Calculated properties

compound	space group	method	remark	mixing energy relative to NbHf3O8 and NbV3O8 in the C222 structure [meV per atom]
orthorhombic VHf2NbO8	C222, No. 21	DFT-PBEsol	doubtful: the cell and its end members may not have kept one structure	-25.15